Simulation summary

Formula & Space group & Functional & Remark & Calculated band gap [eV] \\
\hline
Sm-Pd-Ga compound Sm$_3$Pd$_3$Ga$_8$ & Immm, #71 & r2SCAN meta-GGA & 4f levels left out & 0.00 \\
BaHfTe2 & P63/mmc & r2SCAN+rVV10 & - & 0.00 \\
Br$_6$Hf$_3$Mo$_4$N$_6$S$_8$Zr$_3$ & P3, #143 & r2SCAN meta-GGA & - & 1.51 \\
AlCuHgMgTe$_4$ & I-4, #82 & r2SCAN meta-GGA & - & 1.14 \\
AsIrNiSe$_3$ & Pc, #7 & r2SCAN meta-GGA & - & 0.24 \\
BaNaO$_6$SbZr & R-3, #148 & HSE06 hybrid DFT & - & 5.22 \\
ordered In$_{0.875}$Al$_{0.125}$P & F-43m, #216 & HSE06 hybrid DFT & - & 1.71 \\
BCdO$_3$Rb & P2$_1$3, #198 & HSE06 hybrid DFT & - & 3.37 \\
K2Au & P63/mmc & HSE06 hybrid DFT & - & 0.00 \\
Ga$_2$MoO$_6$ (gallium molybdenum oxide) & P4$_2$/mnm, #136 & HSE06 hybrid DFT & - & 2.00 \\
Tl$_2$Ba$_{21}$F$_{48}$ (thallium barium fluoride) & Cmmm, #65 & HSE06 hybrid DFT & - & 5.29 \\
LaYO3 & R3c & HSEsol & - & 5.71 \\
ordered Cd$_{0.5}$Zn$_{0.5}$P$_2$ & Pc, #7 & HSE06 hybrid DFT & - & 2.14 \\
MnZr$_3$Se$_7$ (manganese zirconium selenide) & P-3, #147 & HSE06 hybrid DFT & - & 1.17 \\
S$_{12}$Se$_{11}$Sn$_2$W$_8$ & P-3, #147 & r2SCAN+rVV10 & - & 0.42 \\
Sr$_3$VO$_5$ (strontium vanadium oxide) & P4/ncc, #130 & HSE06 hybrid DFT & - & 2.58 \\